crystal, symmetry, method, cell volume per atom [Å3/atom]
carbon ditelluride, P42/mnm, optB88-vdW, 37.0